First-principles data

GeSb2Te4 (space group R-3m) by r2SCAN -> mean density of states in a window of roughly ±0.2 eV centred on EF 0.310 states/eV per atom
Pt2Si (space group Fm-3m) by LDA -> mean density of states in a window of roughly ±0.2 eV centred on EF 0.580 states/eV per atom, average vF 5.062 10⁵ m/s